Computed values

## Ta2Nb2CN (P3m1)
AM05 results
formation energy from the elements: -0.84 eV atom⁻¹

## Zr4CN2 (I-4m2)
rev-vdW-DF2 results
electronic DOS in a window of about ±0.2 eV centered on the Fermi energy: 0.633 states/eV per atom

## TiMnTe4 (P-3m1), at 1 GPa
r2SCAN+rVV10 results
net magnetic moment μ: 0.51 Bohr magnetons per atom

## RuCo2Ag (P3m1), at 3 GPa
PBEsol+DMFT results
long-time d-shell moment in the paramagnet (maximum over sites): 1.063 μB
max. d-shell μ_inst: 1.715 μB
quasiparticle mass enhancement 1/Z: 2.377

## ZnTlAlS3Te (P1)
GGA-PBEsol results
remark: doubtful
total (electronic + ionic) dielectric constant: 15.2

## Hf3Fe2Ni (P4/mmm), +1% uniaxial strain along [100]
MACE-MPA-0 (machine-learned potential) results
softest optical mode frequency at q = 0 (negative if unstable): 56.23 cm-1

## CsZnTlF4 (I4mm)
r2SCAN+SOC results
formation energy from the elements: -2.51 eV atom⁻¹

## Ag2PbTe3 (Imm2)
GGA-PBEsol results
mean atomic volume: 33.4 Å³/atom

## VSn2S6 (R-3)
rVV10 results
electronic DOS in a window of about ±0.2 eV centered on the Fermi energy: 0.466 states/eV per atom
G_VRH: 20.49 GPa
Hill-averaged Young's modulus: 52.68 GPa
elastic stiffness constant C11: 117.5 GPa
elastic stiffness constant C12: 34.87 GPa
elastic stiffness constant C13: 23.63 GPa

## Sn4CdTe5 (I4/m)
GGA-PBEsol results
bulk modulus K: 48 GPa

## manganese copper nitride (P-4m2)
HSE results
formation energy from the elements: -0.20 eV atom⁻¹

## YAg2In4 (P4/mmm), on the lattice of ScAg2In4
GGA-PBEsol results
intrinsic resistivity at 300 K: 17.7 uOhm cm